Calculated properties

We ran DD-PBE0 on HSE06 geometries on Ba on Hf's site next to Zr on Hf's site in monoclinic HfO2 (space group P21/c) (charge -1, spin 1/2, about C1 symmetry, nucleus: Hf with 7 O at 1.98 to 2.31 Å, 2.29 Å from the atom with the most spin) (remark: this charge is never the stable one; the isotropic part lacks core polarization) and found that its isotropic ¹⁷⁷Hf hyperfine coupling a is -19.3 MHz and its axial ¹⁷⁷Hf hyperfine coupling b (A∥ = a + 2b) is -0.62 MHz.